Simulation summary

low-density amorphous structure of InGaZnO₄ at 5.53 grams per cubic centimetre, O atom (bonded to 2 Ga and 1 Zn; 2.98 Å from the defect) at interstitial H (charge -1; as a hydroxyl; nearest metals Zn at 2.4 Å, Zn at 2.5 Å, Zn at 2.6 Å, In at 3.3 Å and Ga at 3.4 Å); r²SCAN (remark: not checked against measurements; a learned potential made the glass; it may ionize in a larger cell; metals trap two of the electrons, and in HSE06 such forms are almost never as stable as charge +1; includes a lasting rearrangement of the glass; without the cell's charged background, about 0.2 eV higher per unit of positive charge; with the core hole its sign may differ); O 1s XPS binding energy shift (initial-state approximation) referenced to the mean of all O sites in the defect-free film 0.40 eV; initial-state chemical shift of the O 1s XPS binding energy from the same atom's defect-free value -0.01 eV